DFT results

Task: estimate the hybrid DFT (HSE06) result for Ag<sub>3</sub>CuSe<sub>6</sub>Si<sub>2</sub> (P1) (at a pressure of 1 GPa).
Answer: computed E<sub>gap</sub> 1.61 eV